Calculated properties

EuPt4B (europium platinum boride) [P6/mmm, #191] was studied in r²SCAN, where its Pt–B nearest-neighbor distance equals 2.19 Å, its smallest platinum–platinum separation d_min equals 2.75 Å and its Eu–Pt nearest-neighbor distance equals 3.13 Å.
ScAg2Zn9 intermetallic [R-3m, #166] was studied in r²SCAN, where its lightness in the CIE L*a*b* color space equals 81, its CIELAB a* equals 2, its CIELAB b* (+ yellow, − blue) equals -5 and its chroma in the CIE L*a*b* colour space equals 5.